First-principles data

According to PBE+D3(BJ), TaSe2 in P63/mmc has a formation energy of -0.8 eV/atom. According to r2SCAN, Y₂CoAgSb₂ in R3m, No. 160 (remark: doubtful: it includes the strain energy of another functional's geometry) has a formation energy of -0.7 eV/atom. According to SevenNet-l3i5 (machine-learned potential), cubic BaSnO₃ has a formation energy of -2.2 eV/atom. At the PBEsol level, In₂Ga₂As₃N in Fmm2, No. 42 shows a formation energy of -0.2 eV/atom. According to SevenNet-0 (machine-learned potential), Mo₃Ni in Pm-3m, No. 221 has a formation energy of 0.0 eV/atom. According to r2SCAN, ilmenite-type MgGeO₃ (remark: doubtful: it includes the strain energy of another functional's geometry) has a formation energy of -2.3 eV/atom. When MgGeO3 (phase not stated) is measured, the formation enthalpy is -1208.3 kJ/mol, or -2.5046 eV/atom (298 K). At the PBE level, YScTa₂O₈ in P1, No. 1 (remark: doubtful: it includes the strain energy of another functional's geometry) shows a formation energy of -3.2 eV/atom. At the r2SCAN level, Sr2PdAu3Ge4 in C222 shows a formation energy of -0.6 eV/atom. At the LDA level, Fe2PCl in P4mm (remark: doubtful) shows a formation energy of -0.2 eV/atom. At the PBE level, Fe4B3 in C2/c shows a formation energy of -0.3 eV/atom. At the r2SCAN level, Sc₂YInAl₂N₆ in P1, No. 1 shows a formation energy of -1.5 eV/atom. According to PBEsol, Pb₂STe in C2/m, No. 12 has a formation energy of -0.4 eV/atom. At the optB88-vdW level, Zr₃TiTe₈ in P2/m, No. 10 shows a formation energy of -0.9 eV/atom. At the PBEsol level, trigonal Ti₂C in R-3m, No. 166 shows a formation energy of -0.7 eV/atom. According to MACE-MPA-0 (machine-learned potential), La₂ScTiO₆ in I4/m, No. 87 has a formation energy of -3.5 eV/atom. At the PBEsol level, CdHgZn2Se2S2 in Pm shows a formation energy of -0.5 eV/atom. At the PW91 level, Ti₄Al₃Si₄Ge in C2, No. 5 shows a formation energy of -0.4 eV/atom. According to PBE, KGdOSe in R3m, No. 160 has a formation energy of -2.1 eV/atom. According to PBE, ScGaN₂ in R-3m, No. 166 (remark: doubtful: it includes the strain energy of another functional's geometry) has a formation energy of -0.9 eV/atom. According to TPSS, W3TaMo2B2P2 in Pm (remark: doubtful: it includes the strain energy of another functional's geometry) has a formation energy of -0.3 eV/atom. According to PBE, YNbSi4 in Amm2 has a formation energy of -0.5 eV/atom. According to PBE, NaCl-type ScSe (remark: doubtful: it includes the strain energy of another functional's geometry) has a formation energy of -1.6 eV/atom. At the LDA level, Hg₄S₂SeTe in Cm, No. 8 (remark: doubtful: it includes the strain energy of another functional's geometry) shows a formation energy of -0.2 eV/atom. According to vdW-DF-cx, CdZnS₂ in R3m, No. 160 (remark: doubtful: it includes the strain energy of another functional's geometry) has a formation energy of -0.7 eV/atom. According to SevenNet-0 (machine-learned potential), MnZn in Pm-3m, No. 221 has a formation energy of 0.1 eV/atom. At the SevenNet-0 (machine-learned potential) level, SrMgHf₂O₆ in I-42m, No. 121 shows a formation energy of -3.2 eV/atom. At the PBEsol level, Ge3SiO8 in C2/m shows a formation energy of -2.0 eV/atom. According to PBE, CoNiSi₄ in Pmmn, No. 59 (remark: doubtful: it includes the strain energy of another functional's geometry) has a formation energy of -0.4 eV/atom. At the PBEsol level, Pd₆Si₂Ge in P-6, No. 174 shows a formation energy of -0.7 eV/atom. At the r2SCAN level, Ge2BiSb3Te8 in Pm shows a formation energy of 0.0 eV/atom. According to PBE, Cd₄Te₃S in Pm-3m, No. 221 (remark: doubtful: it includes the strain energy of another functional's geometry) has a formation energy of -0.3 eV/atom. At the PET-MAD-S 1.6 (machine-learned potential) level, Sc₃AlN₄ in P2₁/m, No. 11 shows a formation energy of -2.0 eV/atom.